{"compound": "a single Cu adatom on W(110) with Cu in a quarter of its top layer", "method": "r2SCAN+rVV10", "remark": "the added element's arrangement is assumed", "distance to the nearest W atom (at the easiest hop's saddle) [Å]": 2.47, "height above the clean surface's outermost atom (at the easiest hop's saddle) [Å]": 2.03, "Bader charge (at the easiest hop's saddle) [e]": -0.21, "magnitude of its Hirshfeld spin moment (at the easiest hop's saddle) [μB]": 0.00}